According to RPBE on r²SCAN geometries, one impact of a neutral 25 eV Ar atom on tungsten (110) after deposition of 7.1 Cl per nm² onto the bare surface (incident along the normal, aimed at a point 0.1 Å from the highest atom, which is Cl, on a line that passes 0.08 Å from Cl 1.9 Å above the top and 1.30 Å from W 0.1 Å below the top, slab at 0 K, at the moment of the greatest force on the projectile) (remark: not checked against measurements; one trajectory, not a mean) has a potential energy (relative to the slab at rest and the projectile far away) of 12.68 eV.